DFT results

When InGaAlAs₃ in P3m1, trigonal is calculated with GGA-PBE, the bulk elastic modulus is 57 GPa.
We ran DFT-LDA on FeCo₃S₈ in R3̄, rhombohedral (+2% (0001) biaxial strain, out-of-plane dimension fixed) and found that its theoretical electronic band gap is 0.0 eV.
In experiments on unstrained SrRuO3 (orthorhombic perovskite, Pnma), the density is 6518 kg/m³. We ran GGA-PBEsol on tetragonal SRO in I4/mcm, tetragonal (+2.25% (001) biaxial strain) and found that its a-axis lattice constant is 5.612 Å, its lattice constant c is 7.664 Å, its mass per unit volume is 6.513 g/cm^3, its mean nearest-neighbour distance is 2.075 Å, its min. Ru–1NN distance is 1.916 Å and its largest Ru–ligand distance in the first coordination shell is 2.017 Å.
We ran GGA-PBE on CdZn₂Al₂O₆ in R3m, rhombohedral (remark: doubtful: it includes the strain energy of another functional's geometry) and found that its heat of formation is -2.0 eV atom⁻¹.
We ran GGA-PBE on ordered NaCl₀.₅Br₀.₅ in P4/mmm, tetragonal and found that its V/N is 24 Å3/atom.
In experiments on AlN (P63mc), the C12 is 140 GPa (wurtzite, 300 K) and the C13 is 98.9 GPa (single crystal, ultrasonic pulse-echo). When wurtzite AlN in P63mc is calculated with DFT-LDA (remark: doubtful), the C12 is 144.4 GPa and the C13 is 112.7 GPa.
When InGaSnO5 in P2/m (-1.5% biaxial strain in the (001) plane) is calculated with PET-MAD-S 1.6 (machine-learned potential), the V/N is 13 Å3/atom.
When NiSn₈Sb in C222, orthorhombic is calculated with MACE-MPA-0 (machine-learned potential), the heat of formation is 0.0 eV atom⁻¹.
When PbSi₄C₃Ge₂ in R3m, rhombohedral (P = 4 GPa) is calculated with r2SCAN meta-GGA, the DOS within ~0.2 eV of E_F is 0.147 states/eV per atom.
When CuSn₃ in P6₃/mmc, hexagonal is calculated with r2SCAN meta-GGA, the DOS within ~0.2 eV of E_F is 0.554 states/eV per atom.
We ran DFT-LDA on a nanosheet of ordered PtS₀.₅SeTe₀.₅ (remark: doubtful) and found that its VBM depth below vacuum is 5.3 eV.
We ran GGA-PBE on shandite-type Pd₃Pb₂S₂ (under uniaxial strain of -1% in the [112̄0] direction) and found that its V/N is 22 Å3/atom.